| Compound | System | Method | Remark | Initial-state Zn 1s binding-energy shift (relative to its element's mean in the defect-free film) [eV] | Initial-state Zn 1s binding-energy shift (relative to the same atom without the defect) [eV] |
|---|---|---|---|---|---|
| amorphous InGaZnO4 (cooled at 3 K/ps) | Zn atom (bonded to 4 O; 3.85 Å from the defect) at an O vacancy holding one H (charge +1; as H on metal; the missing O was bonded to 2 In and 1 Ga; nearest metals Ga at 1.8 Å, In at 2.0 Å, In at 2.4 Å, Zn at 3.2 Å and Zn at 3.3 Å) | DFT-r2SCAN | not checked against measurements; a learned potential made the glass; without the cell's charged background, about 0.2 eV higher per unit of positive charge; with the core hole its sign may differ | 0.49 | 0.03 |